Computed values

Calculations on the band of the bend of CH bonded to two C and N (the higher in wavenumber of 2 such; 2 modes per cell) at the reacting site after the step SiH3(NiPr2) → SiH3* + NiPr2* on pristine Mo(110) (1.1 nm² per periodic cell) with GGA-PBEsol (remark: not checked against measurements; the product may have lower forms) yield an IR intensity per cell with the field normal to the surface of 5.8 km/mol.

Calculations on the band of the antisymmetric Ir-O stretch of O bonded to three Ir (2 modes per cell) at the reacting site after the step MoO2Cl2 → MoOCl2* + O* on pristine Ir(111) (1.0 nm² per periodic cell) with GGA-PBEsol (remark: not checked against measurements; the product may have lower forms) yield an IR intensity per cell with the field normal to the surface of 0.1 km/mol.

With GGA-PBEsol, we obtain for the band of the bend of OH bonded to Si (mixed with the Si-O stretch of OH bonded to Si; motion of the slab's own bonds; 4 modes per cell) at the reacting site before the step O-H* + HfCp2Cl2 → O-Hf(C5H5)2Cl* + HCl on OH-terminated α-cristobalite SiO2(101) with 4.9 single Si-OH groups per nm² (1.6 nm² per periodic cell) (remark: not checked against measurements; rough, from few k-points) an IIR per cell (in-plane, x + y) of 410 km/mol.

With r2SCAN+rVV10, we obtain for the band of the C-H stretch of CH bonded to two C and Ru (the lower in wavenumber of 2 such; 3 modes per cell) at the reacting site after the step Ru(chd)(CO)3 → Ru(chd)(CO)2* + CO (chd = 1,3-cyclohexadiene) on hydroxylated α-Al2O3(0001) with a bridging OH density of 15.3 nm⁻² (1.4 nm² per periodic cell) (remark: not checked against measurements; the product may have lower forms) an IR intensity per cell with the field normal to the surface of 11 km/mol.